Q: What does DFT-r2SCAN give for Co3MnN4 (P-43m)?
A: The average volume per atom is 9.6 Å3/atom.

Task: estimate the DFT-r2SCAN result for FeCoPd14Be16 (Fm-3m).
Answer: average volume per atom 10.8 Å3/atom

Task: estimate the DFT-r2SCAN result for Sr3AlWN5 (C2/m).
Answer: average volume per atom 16.5 Å3/atom

Task: estimate the DFT-r2SCAN result for NbSe4 (P4/mcc).
Answer: average volume per atom 22.8 Å3/atom